DFT results

crystal & space group & case & theory & density of states within about 0.4 eV of the Fermi level [states/eV per atom] \\
\hline
HfZr7N8 & C2/m & F substituting for N (site 4 of 4), 1 in 24 & PBEsol & 0.332 \\
Sn₂InY₂ & P4/mbm, no. 127 & V_{In}[0] defect, 30-site supercell & PBEsol & 0.463 \\